Li<sub>2</sub>Si<sub>2</sub>O<sub>5</sub> (lithium disilicate) (Ccc2) was studied in DFT-PBE, where its calculated min. direct gap equals 5.244 eV.
BaSrZr2O6 (Fm-3m) (-2.4% biaxial strain in the (001) plane) was studied in PW91, where its calculated VBM–CBM gap equals 3.35 eV.
ScGaO<sub>3</sub> (P6<sub>3</sub>/mmc) was studied in vdW-DF2, where its E<sub>form</sub> equals -2.89 eV per atom.
Within WC, Ba<sub>2</sub>TiRuO<sub>6</sub> (P4/mmm) (biaxially strained by -0.5% in the (001) plane) (remark: doubtful) is found to have a total magnetic moment per atom of 0.00 Bohr magnetons per atom.